Simulation summary

Task: estimate the PET-OMat-S+D3(BJ) (machine-learned potential) result for neutral antisite B on the P sublattice in AlBNP (space group P3m1, No. 156) (36-atom supercell, referenced to the pure elements).
Answer: defect formation energy 1.61 eV

Task: estimate the DFT-PBEsol result for the neutral Li vacancy in antifluorite Li2S (S-rich limit, 48-atom supercell).
Answer: defect formation energy 1.34 eV

Q: What does DFT-PBE give for the neutral vanadium vacancy in zircon-type LuVO4 (36-atom supercell, referenced to the pure elements)?
A: The defect formation energy is 16.38 eV.

Task: estimate the AM05 result for the neutral Mo vacancy in MoAlB MAB phase (space group Cmcm, No. 63) (30-atom supercell, referenced to the pure elements) (remark: doubtful: it includes the strain energy of another functional's geometry).
Answer: defect formation energy 3.13 eV

Task: estimate the SevenNet-0 (machine-learned potential) result for the neutral O vacancy (6-fold site) in Sr2RuNbO6 (space group I4/m, No. 87) (30-atom supercell, referenced to the pure elements).
Answer: defect formation energy 4.39 eV

Q: What does MACE-MPA-0 (machine-learned potential) give for neutral antisite In on the Cd sublattice in CdInAlO4 (space group R3m, No. 160) (28-atom supercell, referenced to the pure elements)?
A: The defect formation energy is -0.71 eV.

Task: estimate the PET-OMat-S (machine-learned potential) result for neutral antisite Zr on the Ti sublattice in ZrTiO4 (space group Pnc2, No. 30) (24-atom supercell, referenced to the pure elements).
Answer: defect formation energy -1.05 eV

Q: What does DFT-PBE give for the neutral Ti vacancy (site 2 of 3) in ZrTi5N6 (space group C2/m, No. 12) (36-atom supercell, referenced to the pure elements) (remark: doubtful: it includes the strain energy of another functional's geometry)?
A: The defect formation energy is 3.44 eV.

Q: What does DFT-PBEsol give for a neutral Zr vacancy in ZrTiN2 (space group R-3m) (32-atom cell, from the pure elements)?
A: The defect formation energy is 3.37 eV.

Q: What does DFT-PBE give for the neutral As vacancy (site 2 of 3) in Ga4As3Sb (space group R3m, No. 160) (32-atom supercell, referenced to the pure elements)?
A: The defect formation energy is 2.71 eV.

Task: estimate the MACE-MPA-0+D3(BJ) (machine-learned potential) result for the neutral In self-interstitial in InGaO3 (space group R-3, No. 148) (40-atom supercell, referenced to the pure elements).
Answer: defect formation energy 4.38 eV

Task: estimate the DFT-PBE result for neutral antisite Hf on the Li sublattice in Li2HfF6 (space group P-31m, No. 162) (27-atom supercell, referenced to the pure elements).
Answer: defect formation energy 5.51 eV

Task: estimate the PET-OMAD-S+D3(BJ) (machine-learned potential) result for a neutral S vacancy (site 2 of 4) in Mo3WS8 (space group Imm2) (24-atom cell, from the pure elements).
Answer: defect formation energy 3.48 eV

Q: What does PET-OMAD-S+D3(BJ) (machine-learned potential) give for neutral antisite Te on the Zn sublattice in HgZnTe2 (space group R3m, No. 160) (28-atom supercell, referenced to the pure elements)?
A: The defect formation energy is 2.19 eV.

Q: What does DFT (LDA) give for neutral antisite In on the P sublattice in In2Al2PAs3 (space group R3m, No. 160) (32-atom supercell, referenced to the pure elements) (remark: doubtful)?
A: The defect formation energy is 2.14 eV.

Q: What does PET-MAD-S 1.6 (machine-learned potential) give for the neutral Pt vacancy in BaPtAs (space group P213, No. 198) (24-atom supercell, referenced to the pure elements)?
A: The defect formation energy is 1.46 eV.